1. Ga₃S₄ (I4₁/amd): OFR2 density of states within about 0.4 eV of the Fermi energy 0.270 states/eV per atom